First-principles data

Rb3CdF6 (P21/c) / HSE / computed E_gap: 0.4 eV
Rb3HfF7 (rubidium hafnium fluoride) (Cm) / HSE / computed E_gap: 8.1 eV
FrTl3Cl8 (francium thallium chloride) (P-3m1) / HSE / computed E_gap: 3.0 eV
RbNaLa2Br8 (P2/m) / HSE / computed E_gap: 4.8 eV
BeCdP4Si2 (I-4) / HSE / computed E_gap: 2.0 eV
FeSbO2Br (P21) / HSE / computed E_gap: 3.1 eV
INbSe (R3m) / HSE / computed E_gap: 1.1 eV
Na3NbF8 (sodium niobium fluoride) (C2/c) / HSE / computed E_gap: 6.2 eV
YIn3S6 (yttrium indium sulfide) (P2_1/m) / HSE / computed E_gap: 2.0 eV
UPd2P2 (P-3m1) / r²SCAN / computed E_gap: 0.0 eV
C6H6N6S (P2_1/c) / HSE / computed E_gap: 4.8 eV
Ra2Cu2US5 (radium copper uranium sulfide) (C2/m) / HSE / computed E_gap: 1.9 eV
Ni2PaRuO8 (nickel protactinium ruthenium oxide) (Cmmm) / HSE / computed E_gap: 0.1 eV
Rb2AgPa2Se6 (rubidium silver protactinium selenide) (C2/m) / HSE / computed E_gap: 1.1 eV
Cs2VO(P2O7) (Pnma) / r²SCAN+U / computed E_gap: 2.7 eV
CaCo2O4 (Cmcm) / HSE / computed E_gap: 2.8 eV
La3AgSnSe7 (P63) / HSE / computed E_gap: 2.2 eV
intermetallic MgMn4Pd15 (P4/mmm) / r²SCAN / computed E_gap: 0.0 eV
Cr2GeTe6 (P-31m) / HSE / computed E_gap: 0.0 eV
intermetallic Ni3CuZn2 (P4/mmm) / r²SCAN / computed E_gap: 0.0 eV
Na2Cu2MnSe4 (sodium copper manganese selenide) (C2/m) / HSE / computed E_gap: 0.0 eV
normal spinel lithium tetrachlorozincate / HSE / computed E_gap: 5.8 eV
intermetallic La6CoRh2Pt (R3) / r²SCAN / computed E_gap: 0.0 eV
Ag4HgCl8 (P-1) / HSE / computed E_gap: 0.7 eV